First-principles data

Within r²SCAN+rVV10, K₂ZnPF (space group P6₃/mmc, hexagonal) is found to have a magnetic moment of 0.00 μB per atom.
Within LDA, Na₃YF₆ (space group R3, rhombohedral) is found to have a magnetic moment of 0.00 μB per atom.
β-SrBr₂ (space group Fm3̄m, cubic) was studied in r²SCAN+rVV10, where its magnetic moment equals 0.00 μB per atom.
Within r2SCAN, RaBaCu4As4 (space group Cmmm) is found to have a magnetic moment of 0.00 μB per atom.
Within r2SCAN, Na₂ZnH₄ (space group Fd3̄m, cubic) is found to have a magnetic moment of 0.00 μB per atom.
Within r2SCAN, SrSc₃P₃ (space group Pmma, orthorhombic) is found to have a magnetic moment of 0.00 μB per atom.
Ba₂NiRhBr (space group P6̄m2, hexagonal) was studied in r²SCAN+rVV10, where its magnetic moment equals 0.00 μB per atom.
Within r²SCAN+rVV10, Rb₂AgScCl₆ (space group Fm3̄m, cubic) is found to have a magnetic moment of 0.00 μB per atom.
Ba₃Al₂F₁₂ (space group Pnnm, orthorhombic) was studied in r2SCAN, where its magnetic moment equals 0.00 μB per atom.
NbSeBr (space group R3m, rhombohedral) was studied in r²SCAN+D4, where its magnetic moment equals 0.00 μB per atom.
Within r2SCAN, La4Ge3 (space group I-43d) is found to have a magnetic moment of 0.00 μB per atom.
Within r²SCAN+rVV10, Cs₂SnH₂Cl₄ (space group C2/m, monoclinic) is found to have a magnetic moment of 0.00 μB per atom.
CsLuF₄ (space group Cmcm, orthorhombic) was studied in r2SCAN, where its magnetic moment equals 0.00 μB per atom.
Within HSE06, Ba3GeO (space group P63/m) is found to have a magnetic moment of 0.00 μB per atom.
KSnSb (space group R3m, rhombohedral) was studied in r²SCAN+rVV10, where its magnetic moment equals 0.00 μB per atom.
RbHg2SbBr2 (space group Amm2) was studied in r²SCAN+rVV10, where its magnetic moment equals 0.00 μB per atom.
ZnB₂Se₄ (space group I4̄, tetragonal) was studied in r2SCAN, where its magnetic moment equals 0.00 μB per atom.
Within PBEsol, Y₂NiTe₆ (space group Amm2, orthorhombic) is found to have a magnetic moment of 0.00 μB per atom.
Within r2SCAN, OsSbS (space group P2₁/c, monoclinic) is found to have a magnetic moment of 0.00 μB per atom.
Ba₂HOI (space group Cmme, orthorhombic) was studied in r²SCAN+rVV10, where its magnetic moment equals 0.00 μB per atom.
Within r2SCAN, KCO2(NO3) (space group Pm) is found to have a magnetic moment of 0.00 μB per atom.
Sr3UO6 (space group P21/c) was studied in r2SCAN, where its magnetic moment equals 0.00 μB per atom.
Within r2SCAN, RbHSeO₃ (space group P1̄, triclinic) is found to have a magnetic moment of 0.00 μB per atom.
Within r²SCAN+rVV10, HoAsS4 (space group I41/acd) (remark: 4f moments left out) is found to have a magnetic moment of 0.00 μB per atom.
Within r2SCAN, KAgO₂ (space group Cmcm, orthorhombic) is found to have a magnetic moment of 0.00 μB per atom.
MgB₁₂C₂ (space group Pm, monoclinic) was studied in r2SCAN, where its magnetic moment equals 0.00 μB per atom.
Sr₄N₂HCl (space group R3̄m, rhombohedral) was studied in r²SCAN+rVV10, where its magnetic moment equals 0.00 μB per atom.
Co3PdN (space group Pm-3m) was studied in r2SCAN, where its magnetic moment equals 1.13 μB per atom.
Within r2SCAN, LiYSeCl₂ (space group Cmcm, orthorhombic) is found to have a magnetic moment of 0.00 μB per atom.
TaNiH₃ (space group Cmcm, orthorhombic) was studied in r2SCAN, where its magnetic moment equals 0.00 μB per atom.
LuYHg2 (space group Fm-3m) was studied in PBE, where its magnetic moment equals 0.00 μB per atom.
Cs₃AgO (space group P6₃/mmc, hexagonal) was studied in HSE06, where its magnetic moment equals 0.00 μB per atom.